Computed values

formula & case & method & remark & result \\
\hline
gaseous TaI3⁻ & quartet, anion of: tantalum triiodide & B2GP-PLYP-D3(BJ)//ωB97X-D3(BJ) & the doublet is spin-contaminated, so the true gap may differ much & relative electronic energy of the doublet state (quartet = 0) 0.44 eV \\
clean ruthenium (0001) surface & reaction Ru(dmbd)(CO)3 → Ru(dmbd)(CO)2* + CO* (Ru(dmbd)(CO)3 = tricarbonyl(2,3-dimethylbutadiene)ruthenium) at a full inhibitor layer of aniline (bound by aniline → C6H6N* + ½ H2; 1.9 per nm²), 1.57 nm² cell & rev-vdW-DF2//r2SCAN+rVV10 & not checked against measurements; the top may be a constrained point on the way into the layer & TS energy relative to separated reactants -0.26 eV \\